{"compound": "CsRbO2Cl", "space_group": "Cm, monoclinic", "method": "DFT-PBEsol", "ΔHf [eV atom⁻¹]": -1.27}
{"compound": "fluorite-type PtAl2", "space_group": "Fm-3m, cubic", "method": "vdW-DF3-opt1", "DOS within ~0.4 eV of EF [states/eV per atom]": 0.388}
{"compound": "CaMgScIn", "space_group": "F-43m, cubic", "system": "Sc-site Y, on 1 of 8 sublattice sites", "method": "DFT-HSE06", "substitution energy [eV]": -0.28}
{"compound": "MgAgCu2", "space_group": "I4/mmm, tetragonal", "method": "DFT-r2SCAN", "volume [Å^3/atom]": 14.5}